Calculated properties

near-interface Si vacancy at SiO$_{2}$ on Si(001) (model 3), 4.8 Å into the Si from interface 2, at a site bonded to 4 Si | hybrid DFT (HSE06) (remark: one site in one model; a nearby site is lower; a lower state of another sort isn't counted; not converged with the cell's size; this method missed its lab check) | defect level for the vertical transition from charge +1 to 0, measured from the silicon valence band edge 0.28 eV | E$_{rel}$ (q: +1 → 0, after the vertical transition) 0.26 eV | configuration coordinate displacement ΔQ for the +1/0 transition 5.9 amu^½ Å
Si dangling bond (backed by three Si) near the interface of HfO2/nitrided SiO2 on Si(001), 0.5 Å into the Si from interface 4, the lower (001) face of Si against SiO2 | hybrid DFT (HSE06) (remark: one site in one model; this method failed its lab check) | defect level for the vertical transition from charge 0 to -1, measured from the silicon valence band edge 1.17 eV | E$_{rel}$ (q: 0 → -1, after the vertical transition) 0.25 eV | defect level for the vertical transition from charge -1 to 0, measured from the silicon valence band edge 0.55 eV | E$_{rel}$ (q: -1 → 0, after the vertical transition) 0.37 eV | configuration coordinate displacement ΔQ for the 0/-1 transition 2.6 amu^½ Å
interstitial H atom near the interface of a Si$_{3}$N$_{4}$ layer on Si(001), 7.2 Å into the Si from interface 1, bonded to 2 Si at charge +1, bonded to 1 Si at charge -1 | hybrid DFT (HSE06) (remark: one site in one model; a metastable level; this method missed its lab check; includes rebonding) | defect level for the vertical transition from charge -1 to 0, measured from the silicon valence band edge 0.34 eV | E$_{rel}$ (q: -1 → 0, after the vertical transition) 0.33 eV | configuration coordinate displacement ΔQ for the 0/-1 transition 5.0 amu^½ Å